Simulation summary

Q: What does LAK on r²SCAN geometries give for a Zn atom (bonded to 4 O; 2.51 Å from the defect) at interstitial H (charge +1; as a hydroxyl; nearest metals Ga at 2.5 Å, Zn at 2.5 Å, Zn at 2.6 Å, Zn at 2.7 Å and In at 2.8 Å) in a-In–Ga–Zn–O with cation ratio In:Ga:Zn = 1:1:4 (remark: such values missed their lab check; a learned potential made the glass)?
A: The ⁶⁷Zn quadrupole coupling constant (C_Q) is -18.5 MHz.

Task: estimate the r²SCAN+rVV10 result for vacancy-compensated Mn-doped Pca2₁ ZrO₂, Mn on 9.38% of cation sites and vacancies on 4.69% of O sites (stress-free, one Zr₂₉Mn₃O₆₁ SQS, homogeneous ferroelectric reversal, oxygen shifting across the cation planes via the Pbcm phase) (remark: this method missed its lab check; a more distorted form of the stress-free polar phase is lower; real films switch at far lower fields).
Answer: intrinsic switching field from the maximum slope of the energy path, forward 16.3 MV/cm and intrinsic switching field from the maximum slope of the energy path, backward 11.7 MV/cm

Task: estimate the ωB97M-V//ωB97X-D3(BJ) result for the gas-phase dissociative ionization e⁻ + SnFI2 → SnI2 + F⁺ + 2 e⁻ (remark: not checked against measurements).
Answer: thermochemical threshold at 0 K 20.61 eV

Task: estimate the harmonic transition-state theory on rev-vdW-DF2 result for acac ligand loss from Al(acac)* to give Al* + acac* on Mo(110) (acac: acetylacetonate) (remark: this method missed its lab check on barriers; DFT didn't follow the whole path).
Answer: log₁₀ of the forward rate constant kf (s⁻¹) at 200 °C 5.8, log₁₀ of the forward rate constant kf (s⁻¹) at 300 °C 7.1, log₁₀ of the forward rate constant kf (s⁻¹) at 400 °C 8.1 and log10 of the reverse rate coefficient in s⁻¹ per surface site at 300 °C, for unit coverages of the reacting species 8.4